Calculations on gallium-site cobalt (Co_Ga) in GaN (gallium nitride) (charge 0, spin 2, about Cs symmetry, nucleus: Ga with 4 N at 1.94 to 1.96 Å, 3.16 Å from the atom with the most spin) with r2SCAN on HSE06 geometries yield a ⁶⁹Ga quadrupole coupling constant of 6.01 MHz and an integrated spin magnetization in the atom's Voronoi volume of 0.011 electrons.